formula, system, method, remark, isotropic ⁶⁷Zn hyperfine coupling [MHz], principal ⁶⁷Zn hyperfine value (smallest in size) [MHz], principal ⁶⁷Zn hyperfine value (middle in size) [MHz], principal ⁶⁷Zn hyperfine value (largest in size) [MHz]
low-density amorphous InGaZnO₄ (5.24 g/cm³), "Zn atom (neighbours O at 1.91, 1.95 and 2.13 Å; H at 1.68 Å; nearest metal Zn at 2.85 Å; 1.68 Å from the defect) at an O vacancy holding one H (charge 0; as H on metal; the missing O was bonded to 1 In and 2 Zn; nearest metals Zn at 1.6 Å, Zn at 2.0 Å, In at 2.1 Å, Zn at 3.8 Å and In at 4.0 Å)", r2SCAN meta-GGA, not checked against measurements; a learned potential made the glass; it may ionize in a larger cell; the isotropic part lacks core polarization; this form is never the stable one in HSE06, 83.4, 79.2, 80.2, 90.8
a-In-Zn-O (cation ratio In:Zn = 1:5), "Zn atom (neighbours O at 1.91, 1.94, 1.98 and 2.00 Å; nearest metal Zn at 2.87 Å; 5.08 Å from the defect) at an O vacancy with one H 2.0 Å away (charge 0; as H on metal; the missing O was bonded to 4 Zn; the metals nearest to the vacant site are Zn at 1.9 Å, Zn at 1.9 Å, Zn at 2.3 Å, Zn at 2.4 Å and Zn at 3.4 Å)", LAK on r2SCAN geometries, not checked against measurements; a learned potential made the glass; it may ionize in a larger cell; the isotropic part lacks core polarization; this form is never the stable one in HSE06, 19.5, 17.9, 18.5, 22.0
a-Ga-Zn-O (cation ratio Ga:Zn = 1:2), "Zn atom (neighbours O at 1.98, 2.09 and 2.10 Å; H at 1.75 Å; nearest metal Ga at 2.74 Å; 1.68 Å from the defect) at an O vacancy holding one H (charge 0; as H on metal; the missing O was bonded to 2 Ga and 1 Zn; nearest metals Zn at 1.7 Å, Ga at 2.1 Å, Ga at 2.1 Å, Ga at 3.4 Å and Zn at 3.4 Å)", LAK on r2SCAN geometries, not checked against measurements; a learned potential made the glass; it may ionize in a larger cell; the isotropic part lacks core polarization; this form is never the stable one in HSE06, 33.1, 27.8, 29.8, 41.6
a-Ga-Zn-O (cation ratio Ga:Zn = 2:1), "Zn atom (neighbours O at 1.99, 2.02 and 2.04 Å; H at 1.71 Å; nearest metal Zn at 2.90 Å; 1.71 Å from the defect) at an O vacancy with one H 3.0 Å away (charge 0; as H on metal; the missing O was bonded to 2 Ga and 2 Zn; the metals nearest to the vacant site are Ga at 1.9 Å, Zn at 2.1 Å, Ga at 2.1 Å, Zn at 3.2 Å and Ga at 3.2 Å)", r2SCAN meta-GGA, not checked against measurements; a learned potential made the glass; the isotropic part lacks core polarization; this form is never the stable one in HSE06, 47.4, 44.3, 45.4, 52.5
amorphous In-Ga-Zn-O (In:Ga:Zn = 1:3:2), "Zn atom (neighbours O at 1.93, 2.04, 2.04 and 2.13 Å; nearest metal In at 2.97 Å; 3.3 Å from the defect) at an O vacancy holding one H (charge 0; as H on metal; the missing O was bonded to 1 In and 2 Ga; nearest metals Ga at 1.8 Å, Ga at 2.0 Å, In at 2.4 Å, Zn at 3.3 Å and In at 3.6 Å)", r2SCAN meta-GGA, not checked against measurements; a learned potential made the glass; the isotropic part lacks core polarization; this form is never the stable one in HSE06, 30.7, 29.1, 29.6, 33.3
a-Ga-Zn-O (cation ratio Ga:Zn = 1:5), "Zn atom (neighbours O at 1.94, 1.94, 1.94 and 2.11 Å; nearest metal Zn at 2.86 Å; 7.27 Å from the defect) at an O vacancy holding one H (charge 0; as H on metal; the missing O was bonded to 1 Ga and 2 Zn; nearest metals Zn at 1.8 Å, Zn at 2.1 Å, Zn at 2.7 Å, Ga at 2.7 Å and Zn at 2.8 Å)", HSE06 on r2SCAN geometries, not checked against measurements; a learned potential made the glass; the isotropic part lacks core polarization; this form is never the stable one in HSE06, 8.2, 7.4, 7.6, 9.7
amorphous In-Ga-Zn-O (In:Ga:Zn = 5:1:6), "Zn atom (neighbours O at 1.98, 1.99 and 2.04 Å; H at 1.72 Å; nearest metal Zn at 2.95 Å; 1.72 Å from the defect) at an O vacancy holding one H (charge 0; as H on metal; the missing O was bonded to 1 In, 1 Ga and 2 Zn; nearest metals Ga at 1.6 Å, In at 2.0 Å, Zn at 2.6 Å, Zn at 2.7 Å and Zn at 2.7 Å)", HSE06 on r2SCAN geometries, not checked against measurements; a learned potential made the glass; it may ionize in a larger cell; the isotropic part lacks core polarization; this form is never the stable one in HSE06, 30.0, 27.7, 28.0, 34.3
amorphous In-Ga-Zn-O (In:Ga:Zn = 2:3:1), "Zn atom (neighbours O at 1.92, 1.99, 2.05 and 2.45 Å; H at 1.72 Å; nearest metal Ga at 2.99 Å; 1.72 Å from the defect) at an O vacancy holding one H (charge 0; as H on metal; the missing O was bonded to 2 In, 1 Ga and 1 Zn; nearest metals In at 2.0 Å, Zn at 2.2 Å, Ga at 2.4 Å, In at 2.9 Å and Ga at 3.5 Å)", LAK on r2SCAN geometries, not checked against measurements; a learned potential made the glass; it may ionize in a larger cell; the isotropic part lacks core polarization; this form is never the stable one in HSE06, 11.2, 9.3, 10.2, 14.2